compound	space group	case	theory	remark	EA [eV]
Mg2CdZn2S5	I-4m2	(100) surface, 5.9 Å film	r²SCAN+D3(BJ)-ATM	-	3.37
Al₃InP₂Sb₂	No. 156	(112̄0) facet, film 4.2 angstroms in thickness	SCAN+rVV10	-	3.71
Cd3Zn2S2Te3	R3m	(11-20) surface, 4.3 Å film	PBEsol	-	3.41
indium aluminum arsenide InAl₅As₆	No. 5	(100) facet, film 18.3 angstroms in thickness	PBEsol	-	4.38
barium gold phosphide Ba₂AuP	No. 225	(110) facet, film 16.5 angstroms in thickness	r²SCAN	-	2.25
ordered CaS₀.₈Se₀.₂	No. 12	(010) facet, film 8.0 angstroms in thickness	PBEsol	-	2.37
Ag₂GeS₂Te	No. 44	(010) facet, film 5.9 angstroms in thickness	r²SCAN+D3(BJ)	-	4.41
C₃NH₅Br	No. 2	sheet, 2 ML	HLE17	-	4.20
In3Al2P3Sb2	Cm	(010) surface, 4.2 Å film	vdW-DF2	-	3.88
calcium zirconium oxide Ca₂ZrO₄	No. 55	(010) facet, film 14.7 angstroms in thickness	r²SCAN	-	1.16
yttrium molybdenum nitride YMoN₃	No. 26	(110) facet, film 12.1 angstroms in thickness	r²SCAN+D3(BJ)	-	4.57
AlAsCa₂Ge	No. 11	(010) facet, film 16.9 angstroms in thickness	HSEsol	-	2.94
GaAl2P2Sb	I-4m2	(100) surface, 4.0 Å film	PBEsol	-	3.78
CdSeTe₂Zn₂	No. 119	(100) facet, film 4.3 angstroms in thickness	r²SCAN	-	3.28
ordered GeS₀.₂₅Se₀.₇₅	-	substitutional gallium on the germanium site (site 3 of 4) in a sheet, 1 of 16 replaced	HISS	-	4.09
ClHfS₂Tl	No. 11	(100) facet, film 16.0 angstroms in thickness	MS1	-	3.93
potassium gold chloride KAuCl₂	No. 12	(100) facet, film 8.1 angstroms in thickness	GAM	-	2.85
CdZn4S2Se3	Imm2	(100) surface, 3.9 Å film	r²SCAN	-	3.27
Ra2SrPo3	P-3m1	(10-10) surface, 13.1 Å film	HISS	doubtful: the cell's symmetry or starting geometry may have kept it from a lower structure	2.96
CdGeK₂Se₄	-	(100) film, about 8 Å thick, orientation given in the ordered crystal's axes, with sulfur in place of the outermost selenium	HISS+SOC	-	3.48
ClSbSe	No. 166	sheet, 1-layer-thick film	r²SCAN+D4	doubtful	5.25
BiCaIO₂	No. 63	(110) facet, film 20.9 angstroms in thickness	r²SCAN+rVV10	-	2.08
rubidium cadmium zinc sulfide Rb₂CdZn₂S₄	No. 12	(010) facet, film 7.7 angstroms in thickness	HSE06	-	2.82
cesium strontium manganese bromide Cs₂SrMnBr₆	No. 164	(101̄0) facet, film 13.3 angstroms in thickness	HSE06	-	1.55
TiSiO4	P21/c	(010) surface, 8.8 Å film	PBEsol	-	5.50
Bi3InS6	P21/m	(010) surface, 6.0 Å film	HSE06	-	4.16
BaITe	No. 71	(010) facet, film 6.5 angstroms in thickness	HSE12	-	2.64
Al2BAs3	Imm2	(010) surface, 5.7 Å film	LAK	-	4.39
tin zinc telluride SnZnTe₂	-	sheet	HSE06	doubtful	4.43
InAl3As2Sb2	P3m1	(11-20) surface, 8.5 Å film	PBEsol	-	3.89
lithium manganese fluoride LiMnF₄	No. 14	(010) facet, film 11.6 angstroms in thickness	HSE06	-	5.11
iridium bismuth oxide IrBiO₄	-	(001) film, about 7 Å thick, orientation given in the ordered crystal's axes, with arsenic in place of the outermost bismuth	r²SCAN	-	6.01